{"formula": "Zn3As2S6", "sg": "I-43m", "xc": "r²SCAN, static, by perturbation theory", "static powder d_eff [pm/V]": 3.49, "static SHG d_max (parallel polarizations) [pm/V]": 4.77}
{"formula": "Bi1 P1 Se3", "sg": "R3c", "xc": "r²SCAN, static, by perturbation theory", "static powder d_eff [pm/V]": 123.76, "static SHG d_max (parallel polarizations) [pm/V]": 198.34}
{"formula": "B1 Cd1 Li1 S3", "sg": "Cc", "xc": "r²SCAN, static, by perturbation theory", "static powder d_eff [pm/V]": 12.33, "static SHG d_max (parallel polarizations) [pm/V]": 22.71}
{"formula": "I1 Nb1 O2", "sg": "Ama2", "xc": "r²SCAN, static, by perturbation theory", "static powder d_eff [pm/V]": 11.36, "static SHG d_max (parallel polarizations) [pm/V]": 27.07}